monoclinic HfO2 [P21/c], interstitial As by DFT-r2SCAN => arsenic Bader net charge at a total defect charge of +5 2.76 e, arsenic Bader net charge at a total defect charge of +3 1.85 e, arsenic Bader net charge at a total defect charge of +1 0.67 e, arsenic Bader net charge at a total defect charge of -1 -0.33 e, arsenic Bader net charge at a total defect charge of -3 -1.22 e
Al7BN8 [Cm], As at the Al position, ordered alloy, Wyckoff position 4b, coordinated by 4 N at an average distance of 1.90 Å by DFT-r2SCAN (remark: this charge state isn't settled) => arsenic Bader net charge at a total defect charge of -4 -0.97 e
c-boron nitride, As at the B position by DFT-r2SCAN => arsenic Bader net charge at a total defect charge of +2 2.45 e, arsenic Bader net charge at a total defect charge of +1 2.03 e, arsenic Bader net charge at a total defect charge of 0 1.64 e
MgAl2O4 spinel [Fd-3m], interstitial As by DFT-r2SCAN => arsenic Bader net charge at a total defect charge of +5 2.91 e, arsenic Bader net charge at a total defect charge of +3 1.75 e, arsenic Bader net charge at a total defect charge of +2 1.10 e, arsenic Bader net charge at a total defect charge of +1 0.50 e, arsenic Bader net charge at a total defect charge of 0 -0.17 e, arsenic Bader net charge at a total defect charge of -1 -0.84 e
boron carbide (B4C) [Cm], As interstitial by DFT-r2SCAN => arsenic Bader net charge at a total defect charge of -1 -0.51 e, arsenic Bader net charge at a total defect charge of -3 -0.11 e
tantalum(V) nitride (Ta3N5) [Cmcm], As interstitial by DFT-r2SCAN => arsenic Bader net charge at a total defect charge of +3 1.40 e, arsenic Bader net charge at a total defect charge of +1 0.61 e, arsenic Bader net charge at a total defect charge of -1 -0.21 e